[DFT (PBEsol)] Li₂MnZrSe₄ (P2/m), antiferromagnetic order between adjacent (010) planes: calculated band gap = 0.00 eV
[DFT (PBEsol)] Fe6Co (R-3m), at 3 GPa: calculated band gap = 0.00 eV